Calculated properties

SiO$_{2}$/Si$_{0.5}$Ge$_{0.5}$(001) strained to Si, Si atom (bonded to 3 Si at 2.34 to 2.36 Å and 1 Ge at 2.40 Å; 2.0 Å into the Si0.5Ge0.5 from the interface) in a stack / hybrid DFT (HSE06) (remark: one small model of the interface; the alloy is an ordered stand-in) / intrinsic-atomic-orbital (IAO) charge of Si (ground state): -0.12 e